Calculated properties

PBEsol gives LaO2 in C2/m a relative energy vs. the Immm polymorph of -76.28 meV atom⁻¹.
BEEF-vdW gives Ti3Ru in #225 a relative energy vs. the Immm polymorph of 109.2 meV atom⁻¹.
PET-MAD-S 1.6 (machine-learned potential) gives calcium peroxide in #141 a relative energy vs. the Immm polymorph of 825.1 meV atom⁻¹.